First-principles data

r2SCAN+rVV10 run on α-cristobalite SiO2(101) with 4.9 F per nm², after adsorbing 1.2 HF per nm², removal of one surface atom as SiF4(g), 1.63 nm² cell (remark: not checked against measurements; a rebuilt layer, which a real surface needn't reach; an upper bound) finished: minimum removal energy over the sites sampled, any ligands coming from the surface = 2.83 eV
rev-vdW-DF2 run on substitutional Ta on the Ni site 0.7 Å below the Ni-terminated δ-Ni2Si(100) surface, axes b < a < c (remark: a host atom moved far off its site) finished: z(Ta) − z(top atoms of clean surface) = -0.69 Å, off-site displacement of Ta = 0.59 Å, Ta–Ni NN distance = 2.40 Å, Ta–Si NN distance = 2.54 Å, net Bader charge of Ta = 1.05 e, maximum host-atom displacement = 1.31 Å
BEEF-vdW on rescaled rev-vdW-DF2 geometries run on O_Si defect in the topmost plane of the Si-terminated (110) surface of Mo3Si, O relaxes off the site (remark: the same calculation in rev-vdW-DF2 missed its lab check on pure metals) finished: substitution energy of O for Si (O referenced to gas-phase H2O minus H2, Si to solid Si) = 1.49 eV, energy of segregation from the corresponding site 3.2 Å deep to this site (negative if favorable) = -2.65 eV
r2SCAN+rVV10 run on atomic N adsorbed on bare monoclinic ZrO2(-111), coverage 0.75 per nm² (remark: not checked against measurements; a bond of the surface opens) finished: adsorption energy, negative when adsorption is favourable = -2.07 eV, E_ad referenced to 0.5 N2 = 2.72 eV
r2SCAN+rVV10 run on pristine amorphous Al2O3 surface, reaction Al(CH3COO)2* + CH3COOH(g) → Al(CH3COO)3* + H* (on O) at a top Al atom (originally bonded to 3 O), 1.11 nm² cell (remark: not checked against measurements; one patch of a glass that a learned potential made) finished: energy of reaction for ligand uptake = -1.60 eV
PBEsol run on Zn5Rh8B4 (Cmmm, #65), r2SCAN structure, axes c < a < b finished: G/A (ballistic) across (001) = 0.532 ×10¹⁵ S/m², G/A (ballistic) across (100) = 0.371 ×10¹⁵ S/m², G/A (ballistic) across (010) = 0.268 ×10¹⁵ S/m², G/A (ballistic) across (110) = 0.353 ×10¹⁵ S/m², G/A (ballistic) across (101) = 0.513 ×10¹⁵ S/m², G/A (ballistic) across (011) = 0.526 ×10¹⁵ S/m²
LDA on r2SCAN+rVV10 geometries run on wurtzite-phase AlN (0001) layer between two grounded O-terminated RuO2 (100) contacts, 8 cation planes thick, rutile RuO2 strained to fit the film, single domain (remark: the same calculation in HSE06 missed its lab check; an electrode reconstructed; an interface reacted) finished: electron barrier height for polarization directed away from the interface = 3.25 eV, Schottky barrier for electrons Φ_Bn (P toward the contact) = 1.93 eV, hole barrier Φ_h at the interface with negative bound polarization charge = 1.03 eV, hole barrier height for polarization directed toward the interface = 2.35 eV
r2SCAN run on additional lanthanum atom in the amorphous Si2N2O matrix, charge +2, mean over cells' lowest sites (remark: this method missed its lab check; a learned potential made the glass; charge or spin leaves the guest in some cells; the guest binds to a flaw of the glass in some cells) finished: shortest interatomic distance from La = 2.25 Å
RPBE//rev-vdW-DF2 run on SiBrN(CH3)2 adsorbate on TaSi2(10-12), Si-terminated (remark: the same calculation in rev-vdW-DF2 missed its lab check) finished: formation energy relative to CH4(g), NH3(g), SiH4(g), HBr(g) and H2(g) = 0.97 eV
RPBE + a wind-force scattering model run on Ir (Fm-3m, #225), migration of a substitutional Cu impurity atom into a neighboring V_Ir, 2.72 Å jump with fractional vector 0, 0.5, 0.5 (remark: the same calculation in r2SCAN missed its lab check; the calculated sign isn't robust; its sign is often wrong in transition metals) finished: electron-wind parameter K = ρZ_wind for I ∥ jump vector, counted negative when the wind drives the atom along the electron flow = 5 uOhm cm
HSE06 run on c-Si, Sn_Si–Pt_Si center, net spin 0 μB at charge 0 and 1 μB at charge -1 (remark: the spin is unsure; such values missed their lab check) finished: relaxation energy in charge state 0, from the equilibrium geometry of charge state -1 = 0.12 eV, S_HR in charge state 0, from the geometry of charge state -1 = 6.7, effective vibrational quantum ħΩ at charge 0 along the generalized coordinate Q between charge states 0 and -1 = 18 meV, relaxation energy in charge state -1, from the equilibrium geometry of charge state 0 = 0.11 eV, S_HR in charge state -1, from the geometry of charge state 0 = 6.5, effective vibrational quantum ħΩ at charge -1 along the generalized coordinate Q between charge states 0 and -1 = 17 meV
r2SCAN run on a-InGaZnO_x (In:Ga:Zn = 1:1:4) (remark: a learned potential made the glass) finished: mean In–O bond length = 2.178 Å, mean Ga–O bond length = 1.863 Å, mean Zn–O bond length = 2.005 Å, mean CN(In) = 5.33, mean CN(Ga) = 4.10, mean CN(Zn) = 4.14
PBEsol run on Bi segregant at the N-terminated Cu(111)/WC-type TaN(0001) coincidence interface, one solute atom per 0.66 nm², matched at 4:3 surface cells, rotated by 30°, TaN strained by -0.6% and -0.6% (remark: the same calculation in r2SCAN missed its lab check; an idealized interface, with no sites tried inside the TaN; the fracture surfaces are metastable) finished: Rice-Wang strengthening energy per solute atom (positive = strengthening, negative = embrittling), solute remaining on the Cu surface = -2.72 eV
harmonic transition-state theory on optB88-vdW//rev-vdW-DF2 run on decomposition of surface-bound CH2NHC to surface-bound CHNHC and hydrogen adatom on Ni(111) (remark: the same calculation in rev-vdW-DF2 missed its lab check on barriers) finished: 200 °C forward rate constant, log10(k/s⁻¹) = 5.9, 300 °C forward rate constant, log10(k/s⁻¹) = 7.2, 400 °C forward rate constant, log10(k/s⁻¹) = 8.2, log₁₀(k_−1/s⁻¹), reverse step, per site with θ = 1 for each reacting adsorbate, T = 300 °C = 7.7
r2SCAN run on amorphous InGaZnO4 (a-InGaZnO4), Ga atom (bonded to 4 O; 3.74 Å from the defect) at an O vacancy holding one H (charge -1; as H on metal; the missing O was bonded to 1 In and 3 Zn; nearest metals In at 1.4 Å, Zn at 2.2 Å, Zn at 2.4 Å, Zn at 3.0 Å and In at 3.2 Å) (remark: not checked against measurements; a learned potential made the glass; metals trap two of the electrons, and in HSE06 such forms are almost never as stable as charge +1; includes a lasting rearrangement of the glass; without the cell's charged background, about 0.2 eV higher per unit of positive charge; with the core hole its sign may differ) finished: initial-state Ga 1s binding energy relative to the average for gallium in the defect-free film = -0.02 eV, initial-state Ga 1s core-level binding energy shift relative to the same atom in the defect-free structure = 0.18 eV
DD-r2SCAN run on 2H-AlN, C_N defect, net spin 0 μB at charge +3 and 1 μB at charge +2 (remark: one charge is never the lowest (negative U); a lower electronic state was found; the spin is unsure; such values missed their lab check) finished: free-to-bound emission linewidth at 0 K (electron capture in charge state +3) = 0.65 eV
r2SCAN+rVV10 run on polar orthorhombic (Pca21) Hf0.5Zr0.5O2 with Si on 6.25% of the cation sites, (111) film at -1% biaxial strain, one quasi-random Hf15Zr15Si2O64 cell, uniform polarization reversal with oxygen crossing the cation planes, through Pbcm (remark: not checked against measurements) finished: ferroelectric switching barrier = 172.4 meV per formula unit, energy of the switched state relative to the initial state, with the dopant sites unchanged = -4.4 meV per formula unit, ferroelectric polarization P_s along c, half of the total reversal 2P_s = 79.8 μC cm⁻², out-of-plane component of the spontaneous polarization (P_s) = 47.3 μC cm⁻²
B3LYP-D4/C-PCM run on the first transition state in the aqueous cleavage of the Si-O bond of Si(OH)2F-OSiH3 (a cluster model of SiO2) by water, 3 further explicit waters, in pure water, associative path; at this point: Si-O forms finished: Si–O_LG distance (LG: leaving group) = 1.638 Å, imaginary frequency (absolute value) = 123 cm^-1, r(Si–O, forming) = 2.236 Å, entering group–reaction centre–leaving group angle = 81 degrees
PBEsol run on rutile TiO2 with 2 Ti replaced by In and 2 O by F in a supercell of 8 formula units, lowest arrangement found, stress-free, space group Amm2, the ideal rutile cell's axes a ≤ b (remark: not checked against measurements) finished: lattice parameter a = 4.705 Å, b-axis lattice constant = 4.705 Å, unit cell parameter c = 3.048 Å, V/Z = 33.67 Å3, largest deviation of α, β or γ from 90° = 3.6 degrees
B3LYP-D4/C-PCM with no outer waters run on aqueous [Cr(HO2)3(H2O)3], octahedral, quartet, ligand bound by 3 O, protonated at O ×3; ligand, in any protonation state: peroxide finished: highest normal-mode frequency (harmonic) = 3785 cm^-1
transition-state theory on r2SCAN+rVV10 run on H-terminated Si(001)-(2×1), reaction H* + H* → H2(g) (recombinative desorption) at neighbouring atoms of two dimers in one row (Ge-H and Ge-H), 2.36 nm² cell (remark: this method missed its lab check on barriers) finished: log10[k(400 °C)/s⁻¹] = 1.7, log10[k(600 °C)/s⁻¹] = 4.6, log10[k(800 °C)/s⁻¹] = 6.4, log10[k(1000 °C)/s⁻¹] = 7.7
r2SCAN + Landauer transport run on (20-21)[1-210] STGB in hcp Ti (remark: this method missed its lab check; the boundary changed form in its last relaxation) finished: spin-up resistance-area product = 3.12 fΩ m², specific resistance for spin-down electrons = 3.51 fΩ m²
r2SCAN+rVV10 with HSE06 band edges run on tungstenite (WS2) (P63/mmc, #194), Be_W defect, in the growth that favours it most, with chemical potentials relative to the elements of -2.47 eV for Be and -2.74 eV for W (remark: an unsure finite-size correction; not checked against measurements) finished: charge-state -3 formation energy (E_F at the VB maximum) = 7.38 eV
r2SCAN run on monoclinic HfO2 (P21/c, #14), Vac_O–C_O center, charge 0, on the O site with 3 Hf at 2.04 to 2.14 Å and the O site with 4 Hf at 2.14 to 2.25 Å (remark: such values missed their lab check, which had only other elements; the frozen core may make Hf's shifts 10 to 20% too large) finished: Hf 4f binding energy shift from the defect-free crystal in the initial-state approximation, for one atom 1.9 Å from the defect centre (lower value of 2 site types at this distance) = -0.75 eV, initial-state ΔE_B(Hf 4f) w.r.t. perfect crystal (one atom at r = 1.9 Å from defect center, higher-valued of 2 site types at this r) = -0.62 eV, initial-state Hf 4f core-level shift ΔE_B with respect to the perfect crystal for the atom at 2.7 Å from the defect centre = -0.38 eV, initial-state Hf 4f core-level shift ΔE_B with respect to the perfect crystal for the atom at 3.1 Å from the defect centre = -0.23 eV, initial-state Hf 4f core-level shift ΔE_B with respect to the perfect crystal for the atom at 3.3 Å from the defect centre = 0.29 eV, initial-state Hf 4f core-level shift ΔE_B with respect to the perfect crystal for the atom at 5.0 Å from the defect centre = 0.26 eV